Simulation summary

Calculations on B2CNi2Sm (#139) with isotropic Eliashberg theory in r2SCAN yield a Tc (isotropic Migdal–Eliashberg) of 0.7 K.
With DFT (r2SCAN), we obtain for PdAs2 (palladium diarsenide) (#15) a calculated Eg of 0.53 eV.
With r2SCAN+rVV10, we obtain for Ba8CuGa2N8Zn(110) (#47) a specific surface energy of 0.69 J m-2.
With hybrid DFT (HSE06), we obtain for Au2BaGeS4 (#23) a calculated Eg of 1.72 eV.